First-principles data

Q: What does r2SCAN+U give for the (100) surface of barium iron fluoride BaFeF4 (#36) (terminated by a half-occupied layer of BaFeF4, with BaFeF4 beneath, from the bulk band edges)?
A: The electron affinity is 0.5 eV.

Q: What does r2SCAN+rVV10 give for PbCl2-type barium bromide chloride (100) (#62) (Cl-terminated, with Br beneath, from the bulk band edges)?
A: The ionization energy is 8.0 eV.

Task: estimate the PBE0 result for H in an interstitial position next to a Zn vacancy in IGZO (#10) (ordered alloy phase) (remark: the host may rearrange around v_Zn–H_i(+1); the host may rearrange around v_Zn(0)).
Answer: binding energy (positive if they attract) (v_Zn(0) + H_i(+1) → v_Zn–H_i(+1)) 1.70 eV

Task: estimate the r2SCAN result for the (101) surface of magnesium manganese selenide MgMn2Se3 (#71) (MnSe-terminated, with MgSe beneath).
Answer: tensile surface stress averaged over directions 0.7 N/m

Task: estimate the r2SCAN result for the (121) surface of lanthanum gold germanide La3Au4Ge4 (#71) (Au-terminated, with Ge beneath).
Answer: tensile surface stress averaged over directions 0.7 N/m

Q: What does r2SCAN with HSE06 band edges give for a Si vacancy in As1 Cd2 P3 Si2 (#5) (remark: further charges may be stable)?
A: The unpaired electrons (charge +2) is 0.00, the unpaired electrons (charge +1) is 1, the unpaired electrons (charge 0) is 0.00, the unpaired electrons (charge -2) is 0.00, the unpaired electrons (charge -3) is 1 and the unpaired electrons (charge -4) is 0.00.

Task: estimate the HSE06 result for the (110) surface of ZnBeSi2N4 (I-4) (ending in N over BeSi, from the bulk band edges).
Answer: ionization energy 7.7 eV

Q: What does HSE06 give for the (10-10) surface of barium calcium magnesium fluoride BaCaMgF6 (#163) (terminated by Mg (out of CaMg), with 2 F, 2 F, Ca (out of CaMg) and 2 F beneath, from the bulk band edges)?
A: The ionization energy is 9.8 eV.